Simulation summary

HSE gives the Ca-Mg pair (Ca_Al–Mg_Al) in wurtzite aluminum nitride (charge 0, spin 1, about Cs symmetry, nucleus: Mg with 4 N at 2.00 to 2.06 Å, part of the defect, 3.3 Å from the atom with the most spin) (remark: the ground state is unsure; the isotropic part lacks core polarization) a ²⁵Mg Fermi contact term a_iso of 2.23 MHz and an anisotropic ²⁵Mg hyperfine coupling constant b (A∥ = a + 2b) of -0.19 MHz.
r2SCAN on HSE06 geometries gives Au on Mg's site in MgO (space group Fm-3m) (charge +1, spin 1, about Oh symmetry, nucleus: Mg with 6 O at 2.07 to 2.14 Å, 3.02 Å from the atom with the most spin, mean of 12 alike) (remark: the isotropic part lacks core polarization) a ²⁵Mg Fermi contact term a_iso of 0.47 MHz and an anisotropic ²⁵Mg hyperfine coupling constant b (A∥ = a + 2b) of -0.09 MHz.
r2SCAN on HSE06 geometries predicts that C on O's site next to Mg on Zr's site in monoclinic ZrO2 (space group P21/c) (charge +1, spin 1/2, on the O site with 3 Zr at a mean 2.09 Å, about C1 symmetry, nucleus: Mg with 4 O at 1.95 to 2.05 Å and 1 C at 2.10 Å, part of the defect, 2.1 Å from the atom with the most spin) (remark: this charge is never the stable one; the isotropic part lacks core polarization) has a ²⁵Mg Fermi contact term a_iso of -40.6 MHz and an anisotropic ²⁵Mg hyperfine coupling constant b (A∥ = a + 2b) of -3.25 MHz.
PBEsol on HSE06 geometries gives the Mg-vacancy pair (Mg_Ga–Vac_P) in 3C-gallium phosphide (charge -1, spin 1/2, about Cs symmetry, nucleus: Mg with 3 P at 2.52 to 2.55 Å, part of the defect, 3.28 Å from the atom with the most spin) (remark: the isotropic part lacks core polarization) a ²⁵Mg Fermi contact term a_iso of -0.19 MHz and an anisotropic ²⁵Mg hyperfine coupling constant b (A∥ = a + 2b) of -0.41 MHz.
r2SCAN on HSE06 geometries gives the F-Mg pair (F_O–Mg_Ti) in antiferrodistortive strontium titanate (charge 0, spin 1/2, on the O site with 4 Sr and 2 Ti at a mean 2.49 Å, about C1 symmetry, nucleus: Mg with 5 O at 1.99 to 2.04 Å and 1 F at 2.02 Å, part of the defect, 2.04 Å from the atom with the most spin) (remark: this charge is never the stable one; some of the distortion may be the host's own; the isotropic part lacks core polarization) a ²⁵Mg Fermi contact term a_iso of 1.95 MHz and an anisotropic ²⁵Mg hyperfine coupling constant b (A∥ = a + 2b) of -0.18 MHz.
HSE predicts that Mg on Si's site next to P on C's site in 4H-SiC (space group P63mc) (4H polytype, charge 0, spin 1/2, on the quasi-cubic site of C and the quasi-cubic site of Si, about Cs symmetry, nucleus: Mg with 4 C at 2.03 to 2.53 Å and 1 P at 2.34 Å, part of the defect, 2.13 Å from the atom with the most spin) (remark: the isotropic part lacks core polarization) has a ²⁵Mg Fermi contact term a_iso of 2.14 MHz and an anisotropic ²⁵Mg hyperfine coupling constant b (A∥ = a + 2b) of -3.17 MHz.
HSE predicts that the Mg-Cu pair (Mg_Hf–Cu_i) in monoclinic hafnium oxide (space group P21/c, #14) (charge 0, spin 1/2, about C1 symmetry, nucleus: Mg with 6 O at 2.01 to 2.33 Å and 1 Cu at 2.46 Å, part of the defect, 2.46 Å from the atom with the most spin) (remark: the isotropic part lacks core polarization) has a ²⁵Mg Fermi contact term a_iso of 0.88 MHz and an anisotropic ²⁵Mg hyperfine coupling constant b (A∥ = a + 2b) of -0.18 MHz.